Calculated properties

At the PBEsol ΔSCF on r2SCAN+rVV10 geometries level, a surface Si atom (bonded to 3 N, and to C of the adsorbate; 0.2 Å below the adsorbate-free surface's top heavy atom; one of 3 alike) beside reacted AlEt3 (split into Al (on N) and 3 × C2H5 (on Si)) on bare (0001) β-Si$_{3}$N$_{4}$ (coverage 0.67 × 10¹⁴ cm⁻²) (remark: its lab check passed, but had no case like this; the surface is metastable, as it has a lower form; other products may be lower) shows a Si 2p3/2 BE (vs. E$_{vac}$ of the adsorbate-free surface, one-point calibration to experiment) of 106.89 eV and a XPS chemical shift of Si 2p3/2 from the substrate component of 0.17 eV.
At the HSE06 ΔSCF on r2SCAN+rVV10 geometries level, a surface Si atom (bonded to 3 Si, and to Cl of the adsorbate; 0.3 Å below the adsorbate-free surface's top heavy atom; one of 2 alike) beside reacted WCl5 (split into Cl3W (on Si) and 2 × Cl (on Si)) on clean Si(100)-p(2×2) with buckled dimers (coverage 0.85 × 10¹⁴ cm⁻²) (remark: its lab check passed, but had no case like this; other products may be lower) shows a Si 2p3/2 BE (vs. E$_{vac}$ of the adsorbate-free surface, one-point calibration to experiment) of 105.21 eV and a XPS chemical shift of Si 2p3/2 from the substrate component of 0.92 eV.